DFT results

A15 SnV3; OFR2; spin contribution to the V magnetic moment 0.00 Bohr magnetons
A15 V3Ge (Pm-3n, cubic); LAK; spin contribution to the V magnetic moment 1.29 Bohr magnetons
MoPt2-type VPt2 (Immm); BEEF-vdW; spin contribution to the V magnetic moment 0.00 Bohr magnetons
C15 ZrV2 (Fd-3m); vdW-DF-cx; spin contribution to the V magnetic moment 0.00 Bohr magnetons
orthorhombic Au2V (Cmcm, orthorhombic); r2SCAN+rVV10; spin contribution to the V magnetic moment 2.17 Bohr magnetons
corundum-type V2O3 (R-3c); DFT-HSE06; spin contribution to the V magnetic moment 1.48 Bohr magnetons; vs experimental value: ordered moment 1.2 μB (for V)
hexagonal Co3V (P63/mmc, hexagonal); optB86b-vdW; spin contribution to the V magnetic moment 0.00 Bohr magnetons; spin contribution to the Co magnetic moment 0.00 Bohr magnetons
Magnéli phase V5O9; r2SCAN+U; spin contribution to the V magnetic moment 1.42 Bohr magnetons
rock-salt VN (Fm-3m); DFT-r2SCAN; spin contribution to the V magnetic moment 1.06 Bohr magnetons